With LAK on r2SCAN geometries, we obtain for an In atom (bonded to 5 O; to 6 O without the defect; 2.58 Å from the defect) at an O vacancy holding one H (charge +1; as H on metal; the missing O was bonded to 2 In and 1 Ga; nearest metals Ga at 1.9 Å, In at 2.3 Å, In at 2.6 Å, Zn at 2.8 Å and In at 3.1 Å) in a-InGaZnO4 cooled at a rate of 270 × 10¹² K/s (remark: such values missed their lab check, which had only other elements; a learned potential made the glass) an indium-115 quadrupolar coupling C_Q of 273 MHz.